Crystal & Symmetry & Method & Result \\
\hline
C$_2$Ta$_3$ & No. 166 & DFT (r2SCAN) & formation energy from the elements -0.70 eV atom⁻¹ \\
Bi$_3$NbO$_7$ & No. 20 & HSE06 with spin-orbit coupling where it matters, over all directions & m$_e$* 0.80 m₀ \\